Q: What does DFT (PBEsol) give for SnTe$_{5}$(100) surface [P2/m] (5.5 Å slab)?
A: The ionisation energy is 5.58 eV.

Task: estimate the SOGGA result for Zn$_{2}$NBr(100) surface [Pna2$_{1}$] (6.2 Å slab).
Answer: ionisation energy 5.59 eV

Task: estimate the r2SCAN meta-GGA result for MgHgZnS$_{3}$(010) surface [Imm2] (6.0 Å slab).
Answer: ionisation energy 5.82 eV

Task: estimate the HSE06 hybrid DFT result for a thin film exposing the (010) face of BaZnP (~12 Å thick, indexed on the ordered crystal's axes, outermost Zn replaced by Cd).
Answer: ionisation energy 3.12 eV

Q: What does BEEF-vdW give for K$_{5}$HBr$_{4}$(110) surface [I4/mmm] (13.0 Å slab)?
A: The ionisation energy is 4.65 eV.

Task: estimate the r2SCAN+rVV10 result for a neutral Te vacancy (next to 3 Sb) in a sheet of ScSbSe2Te (30-atom cell) (remark: doubtful).
Answer: ionisation energy 5.02 eV

Q: What does r2SCAN+SOC give for the (110) surface of Cu2HgGeSe2Te2 [Fmm2] (8.9 Å film)?
A: The ionisation energy is 4.90 eV.

Task: estimate the HISS+SOC result for a free-standing 2D crystal of HfSSe.
Answer: ionisation energy 6.67 eV

Task: estimate the HSE06 hybrid DFT result for the (010) surface of SrAu2SnS4 [I222] (19.0 Å film).
Answer: ionisation energy 5.96 eV

Task: estimate the r2SCAN meta-GGA result for a (001)-oriented surface of lutetium(III) telluride (Lu$_{2}$Te$_{3}$) [Fddd] (6.3 Å slab).
Answer: ionisation energy 5.04 eV

Task: estimate the r2SCAN meta-GGA result for ordered GaP$_{0.5}$Sb$_{0.5}$(11$\bar{2}$0) surface [P3m1] (6.1 Å slab).
Answer: ionisation energy 5.29 eV

Task: estimate the HISS result for the (100) surface of Cs2SbOF5 [I4mm] (9.5 Å film).
Answer: ionisation energy 7.87 eV